Computed values

rSCAN predicts that GaAl2Sb3 (space group P3m1) (remark: doubtful: the cell isn't fully relaxed) has a heat of formation of -0.25 eV/atom.